We ran DFT-r2SCAN on C6Br4F8N2O6 (P-1) and found that its mean electronic dielectric constant ε∞ is 2.333 and its polarization-averaged long-wavelength refractive index is 1.527.

We ran GAM on cubic perovskite BaSiO3 (Pm-3m) (remark: doubtful) and found that its mean electronic dielectric constant ε∞ is 5.062 and its polarization-averaged long-wavelength refractive index is 2.250. Experimentally, BaSiO3 (P212121) has a refractive index of 1.67.

When tetragonal GePtO4 (#109) is calculated with DFT-PBEsol (remark: doubtful), the mean electronic dielectric constant ε∞ is 7.394 and the polarization-averaged long-wavelength refractive index is 2.719.

When InGaCdO4 (R3m) (on the lattice of InGaZnO4) is calculated with DFT-PBEsol (remark: doubtful), the mean electronic dielectric constant ε∞ is 4.718 and the polarization-averaged long-wavelength refractive index is 2.172.

When trigonal InSnO3 (#162) is calculated with DFT-PBEsol (remark: doubtful), the mean electronic dielectric constant ε∞ is 4.680 and the polarization-averaged long-wavelength refractive index is 2.163.

We ran DFT-PBEsol on rhombohedral Zr2PtNiSi2 (#160) (remark: doubtful) and found that its mean electronic dielectric constant ε∞ is 18.49 and its polarization-averaged long-wavelength refractive index is 4.300.

When orthorhombic ZnSiO3 (#72) (uniaxial strain ∥ [001]: +2%) is calculated with AM05, the mean electronic dielectric constant ε∞ is 2.686 and the polarization-averaged long-wavelength refractive index is 1.639. As measured, unstrained ZnSiO3 (amorphous) has a refractive index of 1.65 (at 589 nm).

We ran DFT-PBEsol on Ba2Cu2Cd2S5 (C2/m) (remark: doubtful) and found that its mean electronic dielectric constant ε∞ is 7.332 and its polarization-averaged long-wavelength refractive index is 2.708.

We ran DFT-PBEsol on tetragonal CsMg4PAs2 (#123) (remark: doubtful) and found that its mean electronic dielectric constant ε∞ is 7.501 and its polarization-averaged long-wavelength refractive index is 2.739.

When Rb2CaMgSb2 (P-4m2) is calculated with DFT-PBEsol (remark: doubtful), the mean electronic dielectric constant ε∞ is 7.040 and the polarization-averaged long-wavelength refractive index is 2.653.

When trigonal InGaAlP3 (#156) is calculated with DFT-PBEsol (remark: doubtful), the mean electronic dielectric constant ε∞ is 10.07 and the polarization-averaged long-wavelength refractive index is 3.174.

When orthorhombic ordered Hf0.5Zr0.5OSe (#25) (at 10 gigapascals) is calculated with DFT-PBEsol (remark: doubtful), the mean electronic dielectric constant ε∞ is 11.52 and the polarization-averaged long-wavelength refractive index is 3.393.

We ran SG4 on orthorhombic ordered Cd0.2Zn0.8Se0.2Te0.8 (#44) (remark: doubtful) and found that its mean electronic dielectric constant ε∞ is 8.813 and its polarization-averaged long-wavelength refractive index is 2.969.

When hexagonal Ga2ScB3N6 (#189) is calculated with SOGGA (remark: doubtful), the mean electronic dielectric constant ε∞ is 4.951 and the polarization-averaged long-wavelength refractive index is 2.225.

When CsMg3CdAs3 (Pmm2) is calculated with DFT-PBEsol (remark: doubtful), the mean electronic dielectric constant ε∞ is 8.810 and the polarization-averaged long-wavelength refractive index is 2.968.

When cubic KSrHgSb (#215) is calculated with DFT-PBEsol (remark: doubtful), the mean electronic dielectric constant ε∞ is 19.78 and the polarization-averaged long-wavelength refractive index is 4.448.

When cubic Li9NSe3 (#221) is calculated with HLE16, the mean electronic dielectric constant ε∞ is 4.036, the absorption edge at α = 10 μm⁻¹ is 4.660 eV, the optical reflectance for 589 nm light is 12.48 %, the refractive index at a wavelength of 589 nm is 2.093, the optical extinction coefficient at a wavelength of 589 nm is 0.000 and the refractive index at a wavelength of 193 nm is 2.218.

When orthorhombic InGa3Al2N6 (#21) ((001) biaxial strain, ε = -3%) is calculated with r²SCAN+D3(BJ)-ATM, the mean electronic dielectric constant ε∞ is 5.218 and the polarization-averaged long-wavelength refractive index is 2.284.

When tausonite (SrTiO3) ((111) biaxial strain, ε = -1.2%) is calculated with PBEsol+U, the mean electronic dielectric constant ε∞ is 5.789, the polarization-averaged long-wavelength refractive index is 2.406 and the refractive index difference ne − no is 0.015. Experimentally, unstrained SrTiO3 (Pm-3m) has an electronic permittivity of 6.1 (from refractive index squared) and a refractive index of 2.2907 (at 1400 nm). Experimentally, unstrained SrTiO3 (phase not stated) has a size of the birefringence of 0.0024 (single crystal, fully 18O-substituted, approximate low-temperature maximum, under 1.40 kV/cm along [110], rotating analyzer).

When hexagonal Ga2InB3N6 (#189) is calculated with SOGGA (remark: doubtful), the mean electronic dielectric constant ε∞ is 5.195 and the polarization-averaged long-wavelength refractive index is 2.279.

We ran AK13 on tetragonal B7NP6 (#119) (remark: doubtful) and found that its mean electronic dielectric constant ε∞ is 8.288 and its polarization-averaged long-wavelength refractive index is 2.879.

When monoclinic K3GaP2 (#15) is calculated with DFT-PBEsol, the mean electronic dielectric constant ε∞ is 4.431 and the polarization-averaged long-wavelength refractive index is 2.105.

We ran DFT-PBEsol on tetragonal Sr5Bi2OS (#123) (remark: doubtful) and found that its mean electronic dielectric constant ε∞ is 10.15 and its polarization-averaged long-wavelength refractive index is 3.186.

When tetragonal MgBeGe2P4 (#82) is calculated with DFT-PBEsol (remark: doubtful), the mean electronic dielectric constant ε∞ is 10.64 and the polarization-averaged long-wavelength refractive index is 3.261.